DFT results

Q: What does DFT (r2SCAN) give for a Zn atom (bonded to 3 O and 1 H; to 4 O without the defect; 1.81 Å from the defect) at an O vacancy holding one H (charge -1; as H on metal; the missing O was bonded to 2 In and 2 Zn; nearest metals Zn at 1.8 Å, Zn at 2.0 Å, In at 2.3 Å, In at 2.7 Å and Zn at 3.4 Å) in amorphous ternary oxide containing indium and zinc in a mole ratio of 1 to 5 (remark: not checked against measurements; a learned potential made the glass; it may ionize in a larger cell; metals trap two of the electrons, and in HSE06 such forms are almost never as stable as charge +1; without the cell's charged background, about 0.2 eV higher per unit of positive charge; with the core hole its sign may differ)?
A: The initial-state Zn 1s binding-energy shift (relative to its element's mean in the defect-free film) is 0.43 eV and the initial-state Zn 1s binding-energy shift (relative to the same atom without the defect) is 0.59 eV.

Q: What does DFT (r2SCAN) give for a Zn atom (bonded to 4 O; 3.23 Å from the defect) at an O vacancy with one H 2.2 Å away (charge -1; as H on metal; the missing O was bonded to 1 Ga and 2 Zn; the metals nearest to the vacant site are Zn at 1.6 Å, Ga at 1.7 Å, Zn at 1.7 Å, Zn at 2.7 Å and Zn at 3.3 Å) in InGaZnO4 (amorphous) (remark: not checked against measurements; a learned potential made the glass; it may ionize in a larger cell; metals trap two of the electrons, and in HSE06 such forms are almost never as stable as charge +1; without the cell's charged background, about 0.2 eV higher per unit of positive charge; with the core hole its sign may differ)?
A: The initial-state Zn 1s binding-energy shift (relative to its element's mean in the defect-free film) is 0.11 eV and the initial-state Zn 1s binding-energy shift (relative to the same atom without the defect) is 0.05 eV.

Task: estimate the DFT (r2SCAN) result for a Zn atom (bonded to 4 O; 3.19 Å from the defect) at interstitial H (charge -1; as H on metal; nearest metals Zn at 1.6 Å, Zn at 2.0 Å, Zn at 3.2 Å, Ga at 3.2 Å and Zn at 3.5 Å) in amorphous ternary oxide containing gallium and zinc in a mole ratio of 1 to 1 (remark: not checked against measurements; a learned potential made the glass; usually not the lowest form at this charge; without the cell's charged background, about 0.2 eV higher per unit of positive charge; with the core hole its sign may differ).
Answer: initial-state Zn 1s binding-energy shift (relative to its element's mean in the defect-free film) -0.20 eV and initial-state Zn 1s binding-energy shift (relative to the same atom without the defect) -0.02 eV

Task: estimate the DFT (r2SCAN) result for a Zn atom (bonded to 4 O; to 5 O without the defect; 2.49 Å from the defect) at interstitial H (charge +1; as a hydroxyl; nearest metals Zn at 2.3 Å, Zn at 2.5 Å, Zn at 2.5 Å, In at 2.6 Å and Zn at 2.7 Å) in amorphous ternary oxide containing indium and zinc in a mole ratio of 1 to 2 (remark: not checked against measurements; a learned potential made the glass; without the cell's charged background, about 0.2 eV higher per unit of positive charge; with the core hole its sign may differ).
Answer: initial-state Zn 1s binding-energy shift (relative to its element's mean in the defect-free film) -0.21 eV and initial-state Zn 1s binding-energy shift (relative to the same atom without the defect) 0.09 eV

Task: estimate the DFT (r2SCAN) result for a Zn atom (with a share of the trapped electrons; neighbours O at 1.92, 1.97 and 2.11 Å; nearest metal Zn at 2.38 Å; 1.75 Å from the defect) at an O vacancy (charge 0; the missing O was bonded to 4 Zn; nearest metals Zn at 1.6 Å, Zn at 1.7 Å, Zn at 1.9 Å, Zn at 2.4 Å and Zn at 3.1 Å) in amorphous Ga-Zn oxide (Ga:Zn = 1:5) (remark: not checked against measurements; a learned potential made the glass; with the core hole its sign may differ).
Answer: initial-state Zn 1s binding-energy shift (relative to its element's mean in the defect-free film) 0.23 eV and initial-state Zn 1s binding-energy shift (relative to the same atom without the defect) 0.44 eV

Q: What does DFT (r2SCAN) give for a Zn atom (bonded to 4 O; 3.91 Å from the defect) at interstitial H (charge -1; as H on metal; nearest metals Ga at 1.6 Å, Ga at 2.4 Å, Zn at 3.0 Å, Zn at 3.2 Å and Zn at 3.3 Å) in amorphous Ga-Zn oxide (Ga:Zn = 1:2) (remark: not checked against measurements; a learned potential made the glass; usually not the lowest form at this charge; includes a lasting rearrangement of the glass; without the cell's charged background, about 0.2 eV higher per unit of positive charge; with the core hole its sign may differ)?
A: The initial-state Zn 1s binding-energy shift (relative to its element's mean in the defect-free film) is 0.18 eV and the initial-state Zn 1s binding-energy shift (relative to the same atom without the defect) is 0.04 eV.

Q: What does DFT (r2SCAN) give for a Zn atom (bonded to 4 O; 3.26 Å from the defect) at an O vacancy with one H 4.2 Å away (charge +1; as H on metal; the missing O was bonded to 3 In and 1 Zn; the metals nearest to the vacant site are In at 2.0 Å, In at 2.3 Å, In at 2.5 Å, Zn at 2.6 Å and Zn at 2.6 Å) in amorphous ternary oxide containing indium and zinc in a mole ratio of 1 to 1 (remark: not checked against measurements; a learned potential made the glass; without the cell's charged background, about 0.2 eV higher per unit of positive charge; with the core hole its sign may differ)?
A: The initial-state Zn 1s binding-energy shift (relative to its element's mean in the defect-free film) is 0.02 eV and the initial-state Zn 1s binding-energy shift (relative to the same atom without the defect) is 0.07 eV.

Q: What does DFT (r2SCAN) give for a Zn atom (bonded to 4 O; 3.76 Å from the defect) at an O vacancy holding one H (charge -1; as H on metal; the missing O was bonded to 3 In; nearest metals In at 2.1 Å, In at 2.6 Å, In at 2.6 Å, Ga at 2.6 Å and Ga at 3.1 Å) in amorphous 2:1:3 indium-gallium-zinc oxide (remark: not checked against measurements; a learned potential made the glass; the structure isn't a minimum in HSE06; it may ionize in a larger cell; metals trap two of the electrons, and in HSE06 such forms are almost never as stable as charge +1; without the cell's charged background, about 0.2 eV higher per unit of positive charge; with the core hole its sign may differ)?
A: The initial-state Zn 1s binding-energy shift (relative to its element's mean in the defect-free film) is 0.05 eV and the initial-state Zn 1s binding-energy shift (relative to the same atom without the defect) is 0.05 eV.